DFT results

formula, symmetry, case, method, remark, result
ZrPdAuIn, No. 216, +1% equibiaxial strain in (111), PBEsol+DMFT, -, maximum long-time d-shell magnetic moment in the paramagnetic phase 0.019 μ_B; largest instantaneous d-electron local moment 0.714 μ_B; effective mass enhancement 1.006
Pd2BiSbAs2, No. 4, -, PBEsol+DMFT, -, maximum long-time d-shell magnetic moment in the paramagnetic phase 0.009 μ_B; largest instantaneous d-electron local moment 0.815 μ_B; effective mass enhancement 1.009
FeCo4Ni4, No. 139, -, PBEsol+DMFT, -, maximum long-time d-shell magnetic moment in the paramagnetic phase 2.075 μ_B; largest instantaneous d-electron local moment 2.503 μ_B
Nd2Co2Al, Immm, at 5 GPa, PBEsol+DMFT, -, maximum long-time d-shell magnetic moment in the paramagnetic phase 0.152 μ_B; largest instantaneous d-electron local moment 1.413 μ_B; effective mass enhancement 1.244
MgLaNi2Sb2, No. 164, -, PBEsol+DMFT, -, maximum long-time d-shell magnetic moment in the paramagnetic phase 0.061 μ_B; largest instantaneous d-electron local moment 0.909 μ_B; effective mass enhancement 1.202
Sr2VSe4, No. 139, -, PBEsol+DMFT, -, maximum long-time d-shell magnetic moment in the paramagnetic phase 1.090 μ_B; largest instantaneous d-electron local moment 2.037 μ_B; effective mass enhancement 2.051
Hf2FeIn, No. 123, -, PBEsol+DMFT, -, maximum long-time d-shell magnetic moment in the paramagnetic phase 0.307 μ_B; largest instantaneous d-electron local moment 1.690 μ_B; effective mass enhancement 1.166
Ta3Pd, No. 65, pressure: 4 GPa, PBEsol+DMFT, -, maximum long-time d-shell magnetic moment in the paramagnetic phase 0.019 μ_B; largest instantaneous d-electron local moment 0.798 μ_B; effective mass enhancement 1.004
Rh4Fe, No. 166, pressure: 8 GPa, PBEsol+DMFT, -, maximum long-time d-shell magnetic moment in the paramagnetic phase 1.976 μ_B; largest instantaneous d-electron local moment 2.531 μ_B; effective mass enhancement 2.438
CoAl6Ge2, No. 190, -, PBEsol+DMFT, -, maximum long-time d-shell magnetic moment in the paramagnetic phase 0.180 μ_B; largest instantaneous d-electron local moment 1.346 μ_B; effective mass enhancement 1.120
V4CrMn, No. 123, -1.2% equibiaxial strain in (100), PBEsol+DMFT, -, maximum long-time d-shell magnetic moment in the paramagnetic phase 0.207 μ_B; largest instantaneous d-electron local moment 1.923 μ_B; effective mass enhancement 1.247
MnSn2, No. 140, -, PBEsol+DMFT, -, maximum long-time d-shell magnetic moment in the paramagnetic phase 2.160 μ_B; largest instantaneous d-electron local moment 2.744 μ_B
FePt2Mn, No. 47, -, PBEsol+DMFT, not the ground state, maximum long-time d-shell magnetic moment in the paramagnetic phase 3.697 μ_B; largest instantaneous d-electron local moment 3.841 μ_B
Na2Li2RhO4, No. 12, -, PBEsol+DMFT, -, maximum long-time d-shell magnetic moment in the paramagnetic phase 0.765 μ_B; largest instantaneous d-electron local moment 1.397 μ_B
Fe3Al, No. 225, uniaxial [111] strain of -1.2%, PBEsol+DMFT, -, maximum long-time d-shell magnetic moment in the paramagnetic phase 2.198 μ_B; largest instantaneous d-electron local moment 2.529 μ_B
MnFe4, No. 12, +1.2% equibiaxial strain in (001), PBEsol+DMFT, -, maximum long-time d-shell magnetic moment in the paramagnetic phase 1.930 μ_B; largest instantaneous d-electron local moment 2.682 μ_B